First-principles data

Q: What does PBEsol give for Au3Sc2Zn (space group P-3m1)?
A: The V/N is 17.7 Å3/atom.